- CaH2F4 (space group Fddd), (010) surface, 5.0 Å film: DFT (LDA) (remark: doubtful: it includes the strain energy of another functional's geometry) surface energy γ 0.60 J/m2
- LaOBr (lanthanum oxybromide) (space group P4/nmm), (101) facet, film 14.3 angstroms in thickness: SevenNet-0 (machine-learned potential) surface energy γ 0.59 J/m2